Calculated properties

Within r2SCAN, MgHg6Te7 in R3m (+1.6% uniaxial strain along [0001], other dimensions held) is found to have a calculated energy band gap of 0.00 eV.